Simulation summary

rMS-RPBEl gives Sc6AsP2Sb2Bi in C2/m, monoclinic (remark: doubtful: it includes the strain energy of another functional's geometry) a ΔH_mix relative to Sc6As3Sb2Bi (C2/m) and Sc6P3Sb2Bi (C2/m) of 2.995 meV/atom.